Calculated properties

[r2SCAN meta-GGA] Al3CuSc6 (P21/m): principal EFG component V_zz at the Cu site = -1.88 ×10²¹ V/m², copper electric field gradient (EFG) asymmetry parameter = 0.17, magnitude of the Cu quadrupole coupling constant = 9.98 MHz, max. NQR freq. (Cu) = 5.01 MHz
[r2SCAN meta-GGA] Y2ErNa3S6 (C2/m): principal EFG component V_zz at the Y site = 1.56 ×10²¹ V/m², yttrium electric field gradient (EFG) asymmetry parameter = 0.01